Calculated properties

According to HISS, a (1 1 0) slab of tetragonal intermetallic CoCu2Al2 in I4mm (d_slab = 8.4 Å) has a net moment of 0.34 μB per atom.

According to N12, a (0001) slab of hexagonal calcium tungsten nitride Ca3WN3 in P6_3/m (d_slab = 12.5 Å) has a density of states within about 0.2 eV of the Fermi level of 0.329 states/eV per atom.

At the DFT-r2SCAN level, the neutral V_Ti defect in tetragonal titanium niobium germanide TiNb2Ge2 in P4/mbm (30-atom simulation cell, with respect to the elemental phases) shows a defect formation energy of 3.07 eV.

At the DFT-r2SCAN level, cubic intermetallic ScAuZnIn in F-43m shows an energy of formation of -0.51 eV per atom.

According to DFT-r2SCAN, a (1 0 1) slab of tetragonal intermetallic PtPd2Al in I4/mcm (d_slab = 11.1 Å) has a mean distance to the nearest neighbour of 2.537 Å, a distance between the film's outermost nuclei of 9.278 Å and a shortest distance between two atoms of 2.500 Å.

According to DFT-HSE06, the (001) surface of Sc5Co2 in C2/c (15.8 Å film) has a density of states within about 0.2 eV of the Fermi level of 0.726 states/eV per atom.

At the MACE-MPA-0 (machine-learned potential) level, the neutral Ni_Pt defect (next to 12 Pt) in hexagonal intermetallic Pt3Ni in P-6m2 (supercell size: 36 atoms, chemical potential limit: Pt-rich) shows a defect formation energy of -0.24 eV.

At the DFT-PBEsol level, triclinic nickel tin arsenide Ni8SnAs2 in P-1 shows a density of states within about 0.4 eV of the Fermi level of 0.733 states/eV per atom.

According to DFT-r2SCAN, the Si_In defect (site 5 of 5) in orthorhombic In5GaAs3Sb3 in Pmm2 (1 out of 10) has a lattice constant a of 4.428 Å, a lattice constant b of 4.416 Å, a lattice constant c of 18.60 Å, a mean distance from the doped site to its 4 nearest neighbours of 2.523 Å and a change in volume per atom of -1.461 %.

At the DFT-PBEsol level, the (001) surface of CdGa2GeO6 in C2/c (5.2 Å film) shows a surface energy of 0.89 J/m².

At the r²SCAN+rVV10 level, the Se_S defect (site 3 of 4) in triclinic lithium molybdenum sulfide LiMoS2 in P-1 (1 out of 24) shows a substitution energy of 0.65 eV.

According to HSE03, orthorhombic In7GeN6As2 in Pmm2 (far configuration) (remark: doubtful: it includes the strain energy of another functional's geometry) has an interaction energy of the pair (negative for attraction) of 0.303 eV.

At the optB88-vdW level, the Ag_Ni defect in tetragonal intermetallic RhNi2Al3 in P4/mmm (1 out of 8) (remark: doubtful: it includes the strain energy of another functional's geometry) shows a substitution energy of 1.61 eV.

At the rMS-RPBEl level, a (10-10) slab of rhombohedral intermetallic Sc4Ru3Ga in R-3m (d_slab = 6.5 Å) (remark: doubtful: it includes the strain energy of another functional's geometry) shows a surface energy of 1.97 J/m².

According to DFT-r2SCAN, a (0 1 0) slab of monoclinic lanthanum silver silicide La2AgSi in P2_1/m (d_slab = 6.6 Å) has a work function of 2.81 eV.

According to DFT-r2SCAN, triclinic calcium titanium lead oxide Ca2Ti3PbO10 in P-1 has a hole mass (harmonic mean over directions) of 4.170 m_e and an energy of mixing from CaTi2O5 and CaPb2O5 in the P-1 structure of 9.203 meV/atom.